Calculated properties

Task: estimate the r2SCAN, under hydrostatic pressure result for MgGa2SnN4 (space group Pmn21).
Answer: bulk modulus K under hydrostatic loading 162 GPa

Q: What does r²SCAN give for Hf2Rh6H (space group Fm-3m)?
A: The net magnetic moment μ is 0.0 μB per atom.

Q: What does r2SCAN, against HSE06's band edges give for the point defect Ni_Ga in Be₂CuGaS₄ (space group #121)?
A: The defect donor level below the conduction band edge is 3.18 eV, the acceptor transition level relative to the valence band maximum is 1.08 eV and the energy separation between the deepest defect level and the nearest band edge is 1.08 eV.

Task: estimate the r²SCAN result for Ir₂WZn (space group #47).
Answer: enthalpy of formation -0.3 eV per atom